(NH2 + H)/Si(100)-(2×1) (one pair per dimer, all NH2 on one side of the row), Si atom (bonded to 4 Cl, and to N of the surface) of intact adsorbed SiCl4, coverage 0.85 × 10¹⁴ cm⁻²; r2SCAN ΔSCF on r2SCAN+rVV10 geometries (remark: its lab check passed, but had no case like this); initial-state contribution to the Si 2p3/2 core-level shift relative to the substrate peak: 3.06 eV